HSE06 on r2SCAN geometries predicts that an O atom (bonded to 2 In, 1 Ga and 1 Zn at 1.85 to 2.25 Å) in low-density non-crystalline InGaZnO4 (mass density 5.24 g/cm³) (melt-quench model no. 7, without defects) (remark: such values missed their lab check; a learned potential made the glass) has a NQCC C_Q for ¹⁷O of -2.07 MHz.